yttrium iridium fluoride YIrF₆ (R3̄, No. 148); r2SCAN; bulk modulus: 16 GPa
hafnium vanadium nitride HfVN (P4/nmm, No. 129); r2SCAN; bulk modulus: 247 GPa
bismuth gallium ruthenium oxide BiGa₂RuO₈ (Cmmm, No. 65); r2SCAN; bulk modulus: 203 GPa
Ca2GaSn4 (I4/mmm); r2SCAN; bulk modulus: 44 GPa
Sc-Ru-Ga compound Sc₄RuGa₃ (P4/mmm, No. 123); r2SCAN; bulk modulus: 98 GPa
monoclinic Cu2SiS3 (Cc); r2SCAN; bulk modulus: 89 GPa
CsCl-type SrO; r2SCAN; bulk modulus: 102 GPa; vs experiment: SrO (rocksalt, Fm-3m): bulk modulus 88 GPa (adiabatic)
Hf-Fe-Ag compound Hf₂FeAg (P4/mmm, No. 123); r2SCAN; bulk modulus: 127 GPa
Y4GaPTe2 (P2/m); r2SCAN+rVV10; bulk modulus: 69 GPa
RhCu8 (I4/mmm); r2SCAN; bulk modulus: 175 GPa
Ti-Co-Cu compound Ti₃Co₄Cu (R3̄m, No. 166); r2SCAN; bulk modulus: 167 GPa
Hf-Rh-Sn compound Hf₂Rh₃Sn₂ (R3m, No. 160); r2SCAN; bulk modulus: 170 GPa